single gas-phase pair of neutral Fe and In atoms, lowest electronic state found by scalar-relativistic r2SCAN => HOMO eigenvalue at an interatomic distance of 0.7 Å -4.85 eV, HOMO eigenvalue at an interatomic distance of 0.8 Å -4.83 eV, HOMO eigenvalue at an interatomic distance of 0.9 Å -4.84 eV, HOMO eigenvalue at an interatomic distance of 1 Å -5.29 eV, HOMO eigenvalue at an interatomic distance of 1.1 Å -5.48 eV, HOMO eigenvalue at an interatomic distance of 1.2 Å -4.56 eV